nickel magnesium germanide (Ni2MgGe) [No. 225] by PBE -> bulk modulus B 120 GPa
intermetallic MgAg2 [No. 227] by PET-OMat-S (machine-learned potential) -> bulk modulus B 65 GPa